{"compound": "La2Pt3Pb2Bi2", "space_group": "P-4m2", "method": "r2SCAN+rVV10", "bulk modulus [GPa]": 86}
{"compound": "LaPdGa", "space_group": "I41md", "method": "r²SCAN", "formation energy from the elements [eV atom⁻¹]": -0.85}
{"compound": "ThTi2N4", "space_group": "Pmmn, orthorhombic", "method": "r²SCAN", "average volume per atom [Å³/atom]": 13.1}
{"compound": "Na2CdS2", "space_group": "P21/c, monoclinic", "method": "r2SCAN+rVV10", "calculated minimum direct energy gap [eV]": 2.26}